Computed values

Compound, Space group, Case, Functional, Result
Li10Ag2O7, I-4m2, -, DFT-r2SCAN, calculated VBM–CBM gap 0.07 eV
Ni9 Y6 Zn14, Fm-3m, -, DFT-r2SCAN, net spin moment 0.00 Bohr magnetons per atom
U2Ir3Si5, Ibam, -, DFT-r2SCAN, max. atomic moment 2.25 μ_B; spontaneous magnetization 0.00 T; magnitude of the spin polarization at the Fermi level 0.0 %; energy of the lowest non-ferromagnetic order relative to the ferromagnetic state -25 meV per magnetic atom
barium antimonate (BaSb2O6), P-31m, -, DFT-r2SCAN, calculated density 5.56 g/cm^3; decomposition energy (negative if stable) -155 meV/atom; E_coh 4.76 eV atom⁻¹
CdFeMo2O8, I-4, -, r²SCAN+U, minimum of the donor d character at the valence band edge and the acceptor d character at the conduction band edge 57 %
CoRh2O4, Fd-3m, -, DFT-r2SCAN, formation energy from the elements -1.01 eV atom⁻¹
Co1 Cs1 F6 V1, Imma, -, r²SCAN+U, formation energy from the elements -2.95 eV atom⁻¹
ScMg5Cu3, C222, -, DFT-r2SCAN, max. atomic moment 0.31 μ_B; spontaneous magnetization 0.04 T; magnitude of the spin polarization at the Fermi level 7 %; energy of the lowest non-ferromagnetic order relative to the ferromagnetic state 17 meV per magnetic atom
Co1 Ga1 Ni3, Cmmm, -, DFT-r2SCAN, calculated density 9.12 g/cm^3; E_coh 4.48 eV atom⁻¹; density of states at the Fermi energy 0.666 per eV per atom
Ba1 Br2 Hg1, Fm-3m, -, r²SCAN+rVV10, formation energy from the elements -1.78 eV atom⁻¹
LiSrSeI, P63mc, -, DFT-PBE, calculated density 3.84 g/cm^3; decomposition energy (negative if stable) 67 meV/atom; E_coh 3.38 eV atom⁻¹
Ag1 Au1 K2 O4, Immm, -, DFT-r2SCAN, net spin moment 0.00 Bohr magnetons per atom
Ba4 Fe3 Hf1 O12, Im-3, element: Fe, PBEsol+U+V (U and V by linear response), PBEsol+U+V max. site moment 3.18 μ_B
magnesium acetylide (MgC2), C2/c, -, evGW0, calculated VBM–CBM gap 6.24 eV
F6 Mg1 Mn2, P42/mnm, -, r²SCAN+U, formation energy from the elements -3.25 eV atom⁻¹
LiCuCoF6, P42nm, -, DFT-r2SCAN, calculated density 4.26 g/cm^3; decomposition energy (negative if stable) 5 meV/atom; E_coh 4.01 eV atom⁻¹
As1 Lu2 O8 Ta1, I-4, "gap: HSE06, wavelength: 589, thickness: 500", DFT-r2SCAN, calculated Kane energy E_P of the lowest direct interband transition 1.66 eV
Cs2Si2S5, C2/c, -, HSEsol, net spin moment 0.00 Bohr magnetons per atom
cubic cesium titanium iodide, -, -, r²SCAN+rVV10, V/N 41.5 A^3/atom
K1 O8 Ru1 S2, R-3, -, DFT-r2SCAN, formation energy from the elements -1.50 eV atom⁻¹
Be1 Ca1 F6 Li2, Cmc21, -, DFT-r2SCAN, V/N 10.6 A^3/atom
Ge1 Pt1 S1, P213, -, DFT-PBE, V/N 17.5 A^3/atom
As1 Cu1 K2, Cmcm, -, r²SCAN+rVV10, energy released on O2 uptake 6.69 eV per molecule; O2 mass uptake (step 1) 7.4 %
F2 O2 Pd1 Sr2, I4/mmm, -, DFT-r2SCAN, calculated density 5.58 g/cm^3; decomposition energy (negative if stable) 57 meV/atom; E_coh 5.00 eV atom⁻¹; density of states at the Fermi energy 0.38 per eV per atom